DFT results

Compound	Case	Functional	Remark	Result
aqueous reaction between the OH⁻ anion and Si(OH)3-CH2SiH3 (a cluster analogue of SiC or SiCO) that breaks the Si–C linkage	6 further explicit waters, etchant at 1 mol/L, associative path	r²SCAN-D4/SMD//B3LYP-D4	this method missed its lab check; the change with temperature is unreliable; B3LYP-D4 and ωB97M-V disagree, so the saddle may be misplaced	decadic logarithm of the Eyring–Polanyi rate per bond in s⁻¹ at 80 °C with etchant at 1 mol dm⁻³ -4.1
Si-O bond breaking by NH3 in the water-solvated Si(OSiH3)2(CH3)-OSiH3 cluster model of a low-permittivity organosilicate	3 further explicit waters, etchant at 1 mol/L, associative path	PBE0-D3(BJ)/SMD//B3LYP-D4	this method missed its lab check; the change with temperature is unreliable	decadic logarithm of the Eyring–Polanyi rate per bond in s⁻¹ at 80 °C with etchant at 1 mol dm⁻³ -8.5
breaking of the Y-O bond in a cluster model of Y2O3, Y(OH)2(H2O)-OY(OH)2(H2O), on reaction with HF2⁻ in the aqueous phase	3 further explicit waters, etchant at 1 mol/L, a path on which the metal first binds the new group	ωB97M-V/C-PCM//B3LYP-D4	this method missed its lab check; the change with temperature is unreliable; the metal has fewer neighbors than in many solids, so may react far more easily than its film; the metal may hold too few waters; ωB97M-V's barriers on metals are below measured ones; forms with a further bridge, which can be much lower, were left out	decadic logarithm of the Eyring–Polanyi rate per bond in s⁻¹ at 80 °C with etchant at 1 mol dm⁻³ 3.2
H3O⁺-assisted Si–O bond cleavage by HF in the low-k organosilicate cluster model Si(CH3)2F-OSiH3 in aqueous solution	3 further explicit waters, etchant at 1 mol/L, its parts already together, direct path with no adduct	ωB97M-V/C-PCM//B3LYP-D4	this method missed its lab check; the change with temperature is unreliable; a lower path may exist	log10 of the Eyring rate constant per bond (s⁻¹) at 80 °C and 1 M preassociated etchant -3.5
hydrolytic scission of the Si–N linkage of Si(OSiH3)2(NH2)-NHSiH3, a molecular model of silicon oxynitride, facilitated by H3PO4 in aqueous medium	3 further explicit waters, etchant at 1 mol/L, associative path	PBE0-D3(BJ)/SMD//B3LYP-D4	this method missed its lab check; the change with temperature is unreliable; probably overstates the barrier, as another protonated group would leave first; ωB97M-V's Si-N barriers are far below those from measured etch rates	decadic logarithm of the Eyring–Polanyi rate per bond in s⁻¹ at 80 °C with etchant at 1 mol dm⁻³ 7.4; decadic logarithm of the Eyring–Polanyi rate per bond in s⁻¹ at 160 °C with etchant at 1 mol dm⁻³ 7.5
the aqueous cleavage of the Ge-S bond of Ge(OH)3-SGeH3 (a cluster model of sulfur-passivated germanium) by OH⁻	3 further explicit waters, etchant at 1 mol/L, associative path	ωB97M-V/C-PCM//B3LYP-D4	this method missed its lab check; the change with temperature is unreliable	decadic logarithm of the Eyring–Polanyi rate per bond in s⁻¹ at 80 °C with etchant at 1 mol dm⁻³ 7.2
Ga(OH)2(H2O)–AsH2 + H2O (aqueous Ga–As cleavage, GaAs cluster model)	1 further explicit water, in pure water, hydrolysis	PBE0-D3(BJ)/SMD//B3LYP-D4	this method missed its lab check; the change with temperature is unreliable; the metal has fewer neighbors than in many solids, so may react far more easily than its film; the metal may hold too few waters; ωB97M-V's barriers on metals are below measured ones	log₁₀(k_TST/s⁻¹) per bond (pure H₂O, 80 °C) 1.8; log₁₀(k_TST/s⁻¹) per bond (pure H₂O, 160 °C) 2.4
the aqueous cleavage of the Al-O bond of Al(OH)2(H2O)-OAl(OH)2(H2O) (a cluster model of Al2O3) by acetic acid	3 further explicit waters, etchant at 1 mol/L, a path on which the metal first binds the new group	ωB97M-V/C-PCM//B3LYP-D4	this method missed its lab check; the change with temperature is unreliable; the metal has fewer neighbors than in many solids, so may react far more easily than its film; the metal may hold too few waters; ωB97M-V's barriers on metals are below measured ones; forms with a further bridge, which can be much lower, were left out	decadic logarithm of the Eyring–Polanyi rate per bond in s⁻¹ at 80 °C with etchant at 1 mol dm⁻³ 5.2